Simulation summary

crystal	system	method	remark	result
breakdown of CHCHCCCHCHCCH already adsorbed on rhodium (100) into CHCCHCHCC* and C2H2*	-	rev-vdW-DF2	not checked against measurements	reaction energy (each species adsorbed separately) -0.47 eV
breakdown of CCCH(O)O already adsorbed on iridium (100) into HCOO* and C2*	-	r²SCAN+rVV10//rev-vdW-DF2	not checked against measurements	reaction energy (each species adsorbed separately) -0.69 eV
reaction Zr(CH3)2Cp2* → Zr(CH2)(CH3)Cp2* + H* on Al-terminated D023-ZrAl3(110)	-	r²SCAN+rVV10//rev-vdW-DF2	this method puts whole depositions too far uphill	reaction energy (each species adsorbed separately) -0.75 eV
elementary step SiH3I* → SiH2I* + H* at the Co/Si-terminated (110) surface of CoSi2	-	rev-vdW-DF2	not checked against measurements	reaction energy (each species adsorbed separately) -0.11 eV
CH4* → CH3* + H* on the Al-terminated Ni2Al3(10-11) surface	-	RPBE//rev-vdW-DF2	not checked against measurements	reaction energy (each species adsorbed separately) -0.30 eV
HCHO* → CH2* + O* on Ru(0001) precovered with 1.3 dmpd nm⁻²	1.59 nm² cell, dmpd: 2,4-dimethylpentadienyl	RPBE//rev-vdW-DF2	not checked against measurements	reaction energy (each species adsorbed separately) -0.93 eV
NH2-terminated α-cristobalite SiO2(101) at 4.9 NH2 nm⁻²	etch step (*O)3Si(NH2) + HCl(g) → (*O)2SiCl(NH2) + *OH (HCl breaking the Si-O back bond), 1.63 nm² cell	HSE06-D3(BJ)//r²SCAN+rVV10	not checked against measurements; the surface is metastable, as it has a lower form	reaction energy (from the separated reactants to the product) 0.77 eV; reaction energy (from the separated reactants to the product, at the best site found) 0.13 eV
mono-H-terminated Si(100)-(2×1) (one H bonded to each dimer atom)	etch step F(g) → F (on its neighbour Si), with the surface's Si-Si parted (the first reaction of F• near the Si-Si back bond of (*Si)2(*SiH)SiF), 1.18 nm² cell	r²SCAN+rVV10	not checked against measurements; its electronic state is in doubt	reaction energy (from the separated reactants to the product) -3.41 eV
reaction Al(C2H5)2(acac)* → Al(C2H5)(acac)* + C2H5* on Al/Cu-terminated η2-CuAl(001) (axes b < c < a)	acac: acetylacetonate	optB88-vdW//rev-vdW-DF2	this method puts whole depositions too far uphill	reaction energy (each species adsorbed separately) -0.60 eV
acac(ads) + H2O2(ads) → Hacac(ads) + OOH(ads) on Pt(111)	Hacac: acetylacetone (enol), acac: acetylacetonate	optB88-vdW//rev-vdW-DF2	not checked against measurements	reaction energy (each species adsorbed separately) -0.11 eV
elementary step CH3NC(CH2)N* + * → CH2CN* + CH3N* on Al-terminated NiAl(100)	-	r²SCAN+rVV10//rev-vdW-DF2	not checked against measurements	reaction energy (each species adsorbed separately) 0.42 eV